Calculations on tetragonal tantalum iridium germanide (TaIr₄Ge) (I4/mmm) with r2SCAN yield an energy of formation of -0.45 eV/atom.

Calculations on Gd2RhAg (P4/mmm) with r2SCAN yield an energy of formation of -0.52 eV/atom.

Calculations on Ra(NO3)2 (P-1) with r2SCAN+rVV10 yield an energy of formation of -1.18 eV/atom.

Calculations on monoclinic Mg₂SnSiP₄ (Pc) with r2SCAN+rVV10 yield an energy of formation of -0.46 eV/atom.

Calculations on monoclinic thallium calcium vanadium oxide (TlCaVO₅) (C2/c) with r2SCAN yield an energy of formation of -2.28 eV/atom.

With PBEsol, we obtain for cubic barium platinum silicide (BaPtSi) (P2₁3) an energy of formation of -0.99 eV/atom.

With r2SCAN, we obtain for tetragonal Cs-Rh-Al-Bi compound CsRh₆Al₄Bi₂ (P4/mmm) an energy of formation of -0.82 eV/atom.

Calculations on hexagonal Zr₄C₂PCl₂ (P6₃/mmc) with r2SCAN yield an energy of formation of -1.52 eV/atom.

With r2SCAN, we obtain for monoclinic lutetium vanadium carbide (Lu₆V₃₆C₃₅) (C2/m) an energy of formation of -0.56 eV/atom.

With r2SCAN, we obtain for hexagonal gallium niobium oxide (GaNb₃O₆) (P6₃22) an energy of formation of -2.40 eV/atom.

Calculations on rhombohedral Li₄Mg₂HfZr₃N₈ (R3̄m) with r2SCAN yield an energy of formation of -1.45 eV/atom.

With r2SCAN+rVV10, we obtain for orthorhombic TcB₃O₈ (P2₁2₁2₁) an energy of formation of -2.09 eV/atom.

Calculations on monoclinic MoAs₂₃Te₁₂Se₂₄ (Pm) with vdW-DF-cx yield an energy of formation of -0.09 eV/atom.

With HSE06, we obtain for β-calcium tetraborate an energy of formation of -2.70 eV/atom. In experiments on CaB4O7 (amorphous), the formation enthalpy is -786.2 kcal/mol (298 K, glass).

With r2SCAN, we obtain for rhombohedral barium lead titanium oxide (Ba₂PbTiO₆) (R3̄m) an energy of formation of -2.64 eV/atom.

With r2SCAN+D4, we obtain for trigonal dibismuth tritelluride (P3̄m1) an energy of formation of -0.27 eV/atom. When Bi2Te3 (R-3m) is measured, the formation enthalpy is -77.4 kJ/mol (298 K).

Calculations on CsRbC2O4 (Pnma) with r2SCAN+rVV10 yield an energy of formation of -1.70 eV/atom.

With r2SCAN+rVV10, we obtain for Ni2Pd4AgAu3 (P4mm) an energy of formation of -0.05 eV/atom.

With PBEsol, we obtain for trigonal potassium hafnium tantalum nitride (KHfTa₂N₄) (P3̄m1) an energy of formation of -1.21 eV/atom.

Calculations on Nd2Ir2O7 (Fd-3m) with r2SCAN yield an energy of formation of -2.19 eV/atom.

With r2SCAN, we obtain for Li5Ru4O12 (P2/m) an energy of formation of -1.54 eV/atom.

Calculations on monoclinic CsTlSr₂TiNb₂O₁₀ (Cc) with r2SCAN yield an energy of formation of -2.92 eV/atom.

Calculations on orthorhombic lanthanum gallium chromium oxide (La₃Ga₂CrO₉) (P2₁2₁2₁) with r2SCAN yield an energy of formation of -3.04 eV/atom.

Calculations on trigonal NbSCl (P3̄m1) with HSE06+D3 yield an energy of formation of -1.37 eV/atom.